First-principles data

formula & symmetry & system & theory & remark & result & expt. \\
\hline
ErBiS$_3$ (erbium bismuth sulfide) & Pnma, orthorhombic & - & DFT-HSE06 & 4f levels left out & theoretical energy gap 2.7 eV & - \\
Ba$_3$BiI$_3$ (barium bismuth iodide) & I4$_1$32, cubic & - & r2SCAN+rVV10 & - & bulk modulus B$_0$ 15 GPa & - \\
Dy$_2$O$_3$ (dysprosium oxide) & R-3c, rhombohedral & (01-12) face & DFT-r2SCAN & - & surface energy σ 1.2 J/m2 & - \\
Cu$_4$TiS$_4$ (copper titanium sulfide) & P-43m, cubic & substitutional phosphorus on the sulfur site & r2SCAN, against HSE06's band edges & - & acceptor level position above E$_v$ 1.10 eV; depth of the deepest CTL from the closest band edge 1.10 eV; acceptor-related emission peak energy 1.31 eV; classical capture barrier 7.00 eV & - \\
SrO (strontium oxide) & P-3m1, trigonal & - & DFT-r2SCAN & - & formation energy from the elements -3.0 eV per atom & SrO (Fm-3m): formation enthalpy = -592.3 kJ/mol, or -3.069 eV/atom (298 K) \\
Be$_2$TiO$_4$ (beryllium titanium oxide) & R-3, rhombohedral & - & DFT-r2SCAN & - & magnetization M 0.0 μ_B/atom & - \\
GeAs & I4mm & (100) surface & DFT-r2SCAN & - & surface energy σ 0.4 J/m2 & - \\
Al15Ti8IrO40 & P1 & (110) surface & DFT-r2SCAN & - & surface energy σ 1.3 J/m2 & - \\
9R-SiC & R3m, rhombohedral & - & r2SCAN, without spin-orbit coupling, over all directions & - & conduction-band effective mass 0.37 m₀ & SiC (alpha, wurtzite, P63mc): electron mass = 0.6 m_e (300 K) \\
Eu$_2$Pd$_6$Si (europium palladium silicide) & R-3m, rhombohedral & (0001) face & RPBE & - & E$_{ad}$ of O using RPBE 1.00 eV; DFT-RPBE CO adsorption energy -0.80 eV; DFT-RPBE adsorption energy of atomic oxygen minus that of CO 1.80 eV & - \\
Zr$_7$N$_8$ (zirconium nitride) & P-1, triclinic & (-2 1 2) face & DFT-r2SCAN & - & H$_2$ adsorption energy ΔE$_{ads}$ in the molecular state from r2SCAN -0.13 eV & - \\
LaAl(CN$_2$)$_3$ & R3c, rhombohedral & (01-12) face & DFT-r2SCAN & - & surface energy σ 0.4 J/m2 & - \\
Ba2NiRhP2 & Cmc21 & - & DFT-r2SCAN & - & bulk modulus B$_0$ 73 GPa & - \\
Cd$_2$BeTe$_3$ (cadmium beryllium telluride) & Cc, monoclinic & - & DFT-HSE06 & - & theoretical energy gap 2.3 eV & - \\
In$_3$Al$_2$P$_5$ (indium aluminum phosphide) & Imm2, orthorhombic & - & HSE06 with spin-orbit coupling where it matters, at 300 K & - & density of states effective mass of holes calculated with the HSE06 hybrid functional 0.75 m₀ & - \\
Gd12Al17Si3O45N3 & P1 & - & DFT-r2SCAN & - & mass per unit volume 6.00 g/cm3; decomposition energy (negative if stable) 26 meV per atom; atomization energy per atom 6.67 eV per atom & - \\
Mg$_2$CdZnTe$_4$ (magnesium cadmium zinc telluride) & I-4, tetragonal & - & DFT-r2SCAN & - & magnetization M 0.0 μ_B/atom & - \\
Tc-Ni-Pd compound Tc$_6$Ni$_3$Pd$_5$ & P-6, hexagonal & - & DFT-r2SCAN & - & magnetization M 0.0 μ_B/atom & - \\
SrCaHf$_2$O$_6$ (strontium calcium hafnium oxide) & P2$_1$/m, monoclinic & (1 0 -1) face & r2SCAN+rVV10 & - & surface energy σ 1.6 J/m2 & - \\
Ba8Ta16PoO24(PO3)(PO4)15 & P1 & - & DFT-r2SCAN & - & magnetization M 0.0 μ_B/atom & - \\
Ag3NbSe2S2 & F-43m & - & DFT-HSE06 & - & formation energy from the elements -0.6 eV per atom & - \\
BaSrMg$_4$N$_4$ (barium strontium magnesium nitride) & P-3m1, trigonal & - & DFT-r2SCAN & - & mean atomic volume 15 Å³/atom & - \\
Co-Ir compound CoIr$_2$ & P6$_3$/mmc, hexagonal & - & DFT (LDA) & - & mass per unit volume 19.26 g/cm3; decomposition energy (negative if stable) 41 meV per atom; D(E$_F$) 0.96 per eV per atom & - \\
diamond-cubic Ge & - & - & r2SCAN+rVV10 & - & formation energy from the elements 0.0 eV per atom & - \\